Calculations on the etch step *GaCl + *O + HCl(g) → *GaCl-Cl + *O-H (HCl splitting its H-Cl bond; once the site has reacted with 1 HCl) on bare amorphous InGaZnO4 (at a site with one Ga that starts bonded to O at 1.82, O at 1.85, O at 1.87 and Cl at 2.14 Å, 1.16 nm² cell) with r2SCAN+rVV10 (remark: one patch of a glass that a learned potential made) yield a calculated gap between the highest occupied and lowest unoccupied levels of the thin slab before reaction, including surface states of 1.82 eV.
Calculations on a Be-for-B substitution adjacent to a C-for-B substitution in h-BN (at the measured lattice, charge -1, spin 1/2, about Cs symmetry, nucleus: B with 3 N at 1.44 to 1.45 Å, 2.47 Å from the atom with the most spin) with DFT-HSE06 yield a ¹¹B quadrupolar coupling constant C_Q of 3.43 MHz, a quadrupole asymmetry parameter of 0.03, a Voronoi atomic spin population ρ of 0.039 electrons, an integrated s spin density inside the atomic PAW sphere of 0.002 electrons and an atomic p spin population ρ_p (PAW sphere) of 0.021 electrons.
With DFT-r2SCAN, we obtain for a S-for-O substitution in β-Ga₂O₃ in No. 12 (on O bonded to 3 Ga at 1.91 Å on average, magnetization 1 μB per cell at charge +3 and 0 μB per cell at charge +2) (remark: one charge is never the lowest (negative U); one charge would lose its carrier to a band; such values missed their lab check) an effective phonon energy at charge +3, +3/+2 configuration coordinate of 27 meV, a ΔE_rel at q = +2, initial geometry q = +3 of 1.06 eV, a Huang–Rhys factor in charge state +2, starting from the geometry of charge state +3 of 29, an effective phonon energy at charge +2, +3/+2 configuration coordinate of 30 meV and a PL band width W(0 K) for electron capture by the +3 state of 0.52 eV.
With DD-PBE0 on HSE06 geometries, we obtain for Pt at a substitutional site adjacent to Se at a substitutional site in diamond cubic Si (charge 0, spin 1, about C3v symmetry, nucleus: Si with 3 Si at 2.34 to 2.36 Å and 1 Se at 2.42 Å, 3.92 Å from the atom with the most spin, mean of 3 alike) (remark: the ground state is unsure; sensitive to the k-mesh) a Voronoi atomic spin population ρ of 0.018 electrons.
With DD-PBE0 on HSE06 geometries, we obtain for a B-for-Al substitution adjacent to a H interstitial defect in wurtzite AlN in No. 186 (charge 0, spin 1/2, about Cs symmetry, nucleus: Al with 4 N at 1.87 to 1.90 Å, 4.78 Å from the atom with the most spin, mean of 2 alike) (remark: this charge is never the stable one; the isotropic part lacks core polarization) a ²⁷Al isotropic hyperfine coupling constant of 14.2 MHz and a ²⁷Al anisotropic hyperfine constant b (A∥ = a + 2b) of 0.81 MHz.
Calculations on a Br atom (in Br5Ta; bonded to Ta; accepting 2 H bonds from O; one of 5 alike) of reacted TaBr5 (turned into Br5HOTa (with OH from the slab, with no bond to the surface)) on hydroxylated α-Al2O3(0001), with 15.3 bridging OH per nm² (coverage 0.73 per nm²) with PBEsol ΔSCF on r2SCAN+rVV10 geometries (remark: not checked against measurements; other products may be lower) yield a Br 3d5/2 core-electron binding-energy shift relative to molecular TaBr₅ in the gas phase, Br bound to Ta, mean over 5 atoms of -2.86 eV.
With DFT-r2SCAN, we obtain for Cd diffusion by exchange with a vacancy in RhAl in No. 221 (substituting for Rh, as a complex with a vacant Rh site) (remark: not checked against measurements; an upper bound; activation energies built on it missed their lab check) a 3D migration barrier of 3.57 eV and an E_saddle,max (solute hops) − E_min (solute–vacancy pair) of 1.39 eV.
Calculations on GaAs (110) surface, bare before adsorption, with 17.7 × 10¹⁴ F atoms/cm² adsorbed (A = 1.35 nm² per surface cell) with r2SCAN+rVV10 (remark: a rebuilt layer, which a real surface needn't reach) yield a number of broken back bonds per cell of 19.